DFT results

Task: estimate the PBE+D3(BJ) result for a nanosheet of Bi<sub>3</sub>Sb<sub>3</sub>Se<sub>8</sub>S.
Answer: electron affinity (EA) 4.97 eV

Q: What does LDA give for B<sub>3</sub>N<sub>2</sub>As(100) surface in Imm2 (8.6 Å film)?
A: The specific surface energy is 0.69 J/m².

Task: estimate the PBE result for TaWMo<sub>2</sub>Si<sub>8</sub>(010) surface in Cmm2 (7.9 Å film).
Answer: WF 4.37 eV

Task: estimate the PET-OMat-S (machine-learned potential) result for W<sub>2</sub>Co<sub>3</sub>Ir in R-3m.
Answer: bulk modulus K 254 GPa

Task: estimate the PET-MAD-S 1.6 (machine-learned potential) result for BeZnSe<sub>2</sub> in I-42d.
Answer: cell volume per atom 19.7 Å³/atom

Task: estimate the PBE result for rhombohedral antimony(11-20) surface in R-3m (4.4 Å film).
Answer: density of states within about 0.2 eV of the Fermi energy 0.303 states/eV per atom

Task: estimate the RPBE+D3 result for Al<sub>3</sub>Ag(111) surface in Pm-3m (14.1 Å film).
Answer: theoretical energy gap 0.00 eV

Task: estimate the r²SCAN+D3(BJ) result for Zn<sub>3</sub>Si<sub>2</sub>GeN<sub>6</sub>(10-10) surface in P31m (14.0 Å film).
Answer: theoretical energy gap 0.74 eV

Q: What does PBE+D3 give for Al<sub>4</sub>P<sub>3</sub>As in R3m (remark: doubtful: it includes the strain energy of another functional's geometry)?
A: The ΔE<sub>f</sub> is -0.62 eV/atom.

Q: What does HSE06 give for a nanosheet of antimony(III) selenide in Pnma (1 layer) (remark: doubtful: the step to a band edge, which was taken from another method's bands, may not hold here)?
A: The theoretical energy gap is 1.37 eV.
In experiments on bulk Sb2Se3 (orthorhombic, Pnma), the band gap is 1.2 eV.

Task: estimate the PBEsol result for a neutral La vacancy (13-fold site) in La8Te in P-62m (27-atom cell, Te-rich).
Answer: energy of formation 1.16 eV

Q: What does PBEsol give for C substituting for N (site 1 of 2) in β-Si3N4 in P63/m (1 in 16)?
A: The a is 7.690 Å, the unit-cell edge length c is 2.905 Å, the doped-site bond distance d<sub>avg</sub>, averaged over the 3 nearest neighbours is 1.815 Å and the lattice volume change on a per-atom basis is 1.448 %.

Task: estimate the PBE result for the (100) surface of LaPd2Sb2 in P4/nmm (9.3 Å film).
Answer: WF 4.06 eV

Q: What does PBEsol give for a neutral O vacancy in corundum-type In2O3 in R-3c (30-atom cell, O-rich)?
A: The energy of formation is 3.84 eV.

Task: estimate the PBEsol result for RuCoAl(100) surface in I4mm (7.1 Å film).
Answer: theoretical energy gap 0.00 eV

Task: estimate the SCAN result for a Sn dopant on an As site (next to 4 Al) in InAlAsSb in P3m1 (16.7% Sn).
Answer: theoretical HOMO-LUMO gap 0.000 eV

Q: What does AM05 give for an In dopant on a Zn site in ScZnAlO<sub>4</sub> in R3m (under -3% of biaxial strain in the (0001) plane (on the ordered crystal's own axes), 1 in 4)?
A: The theoretical largest eigenvalue gap in the neighborhood of the Fermi level is 2.679 eV and the theoretical HOMO-LUMO gap is 0.000 eV.

Q: What does PBE give for Ti2SiGe in C2/m?
A: The density of states within about 0.4 eV of the Fermi energy is 0.650 states/eV per atom.

Task: estimate the LDA result for Hf2Ti2NbC2N3 in Imm2.
Answer: theoretical energy gap 0.00 eV

Task: estimate the WC result for a P dopant on a S site in Ga<sub>4</sub>Te<sub>3</sub>S in P3m1 (1 in 4) (remark: doubtful: it includes the strain energy of another functional's geometry).
Answer: energy of substitution 1.12 eV

Task: estimate the r2SCAN result for dinickel silicide(110) surface in Fm-3m (5.6 Å film) (remark: doubtful: it includes the strain energy of another functional's geometry).
Answer: specific surface energy 1.72 J/m²

Q: What does r2SCAN give for Y3LuAl2O9 in P31m?
A: The ΔE<sub>f</sub> is -3.58 eV/atom.

Task: estimate the r2SCAN result for a (001)-oriented surface of low cristobalite (silicon dioxide) (8.8 Å film).
Answer: electron affinity (EA) 4.30 eV
As measured, SiO2 (amorphous) has an electron affinity of 0.9 eV (300 K, approximate).

Q: What does LDA give for Pd<sub>2</sub>SnGe(100) surface in Pmn2<sub>1</sub> (7.1 Å film)?
A: The theoretical energy gap is 0.00 eV.

Q: What does PBE give for Nb<sub>2</sub>W<sub>3</sub>Mo<sub>2</sub>(001) surface in C2/m (14.0 Å film)?
A: The WF is 4.02 eV.

Q: What does PBEsol give for a (110) film of HfCo (about 9 Å thick, with Fe for the outermost Hf)?
A: The density of states within about 0.2 eV of the Fermi energy is 0.878 states/eV per atom, the spin polarisation near the Fermi level is -34.61 % and the maximum site-projected spin moment is 2.885 μB.

Task: estimate the MACE-MPA-0+D3(BJ) (machine-learned potential) result for SnSiO<sub>4</sub> in Pc.
Answer: bulk modulus K 36 GPa

Q: What does LAK give for a neutral Al-on-Cu antisite (13-fold site) in Ag<sub>2</sub>Cu<sub>2</sub>Al in I4mm (25-atom cell, from the pure elements) (remark: doubtful: it includes the strain energy of another functional's geometry)?
A: The energy of formation is -0.33 eV.

Task: estimate the vdW-DF-cx result for a neutral Cu vacancy (site 6 of 6) in Cu<sub>6</sub>SeS<sub>5</sub> in P3m1 (36-atom cell, from the pure elements) (remark: doubtful: it includes the strain energy of another functional's geometry).
Answer: energy of formation 0.98 eV

Task: estimate the PBE result for K<sub>2</sub>Pt<sub>4</sub>Se<sub>3</sub>S<sub>3</sub> in Cm.
Answer: theoretical largest eigenvalue gap in the neighborhood of the Fermi level 1.040 eV and theoretical HOMO-LUMO gap 1.040 eV

Task: estimate the PBE result for wurtzite gallium(III) phosphide(11-20) surface (9.7 Å film).
Answer: mean nearest-neighbour distance 2.354 Å, vertical distance between the film's topmost and bottommost nuclei 8.105 Å and shortest interatomic contact 2.316 Å

Task: estimate the PET-OMat-S (machine-learned potential) result for K<sub>3</sub>BrI<sub>2</sub>(10-10) surface in P-3m1 (8.6 Å film).
Answer: specific surface energy 0.20 J/m²